We ran r2SCAN on γ-zirconium monohydride (space group #131) and found that its heat of formation is -0.49 eV atom⁻¹.